Calculated properties

* the Si vacancy on Si-terminated C11b MoSi2(101), ideal cut, lowest-energy termination: PBEsol + transition-state theory with r2SCAN vibrations (remark: the same calculation in r2SCAN missed its lab check on pure metals' adatoms; this ideal face wouldn't be stable in equilibrium; may not be converged with the cell's size) log10 of the mass-transfer surface diffusivity δs·Ds in cm^3/s across [010] at 100 °C, stoichiometric composition -51.1, log10 of the mass-transfer surface diffusivity δs·Ds in cm^3/s across [010] at 300 °C, stoichiometric composition -36.2, log10 of the mass-transfer surface diffusivity δs·Ds in cm^3/s across [010] at 400 °C, stoichiometric composition -32.1